Simulation summary

diffusion of the N vacancy along the Σ5 (210)[001] symmetric tilt grain boundary in rock-salt ZrN
functional: PBEsol
remark: not checked against measurements
energy change on moving the defect from bulk ZrN to the boundary (negative if energetically favourable): 0.13 eV

non-crystalline In-Ga oxide of metal composition In:Ga = 1:5, O atom (bonded to 3 Ga; 3.36 Å from the defect) at an O vacancy (charge 0; the missing O was bonded to 1 In and 2 Ga; nearest metals In at 1.8 Å, Ga at 1.8 Å, Ga at 3.0 Å, Ga at 3.1 Å and Ga at 3.5 Å)
functional: r²SCAN
remark: such values missed their lab check; a learned potential made the glass
¹⁷O C_Q: 5.93 MHz
η (EFG): 0.60